zinc-blende indium phosphide (F4̄3m), germanium dopant on a phosphorus site (Ge(P))
functional: DD-RSH-CAM
shortest Ge–In bond length, q = +1: 2.61 Å
off-centre displacement of the Ge atom at charge +1: 0.04 Å
shortest Ge–In bond length, q = 0: 2.57 Å
off-centre displacement of the Ge atom at charge 0: 0.04 Å
shortest Ge–In bond length, q = -1: 2.55 Å
off-centre displacement of the Ge atom at charge -1: 0.02 Å